First-principles data

| Formula | Space group | Case | Functional | Remark | Highest Γ-point phonon frequency [1/cm] |
|---|---|---|---|---|---|
| ordered BeCd0.5Zn0.5Se2 | P3m1 | - | r²SCAN+D3(BJ)-ATM | without LO-TO splitting | 549 |
| B2 CuPd | - | (111) biaxial strain, ε = -0.5% | PET-OMAD-S (machine-learned potential) | without LO-TO splitting | 227 |
| I6Na2Pt | R-3 | - | r²SCAN+D3(BJ) | without LO-TO splitting | 178 |
| CaAl2S4 (calcium thioaluminate) | R-3m | [1-100], [0001] shear strain component = +4.5% | PBEsol+D3(BJ) | without LO-TO splitting | 595 |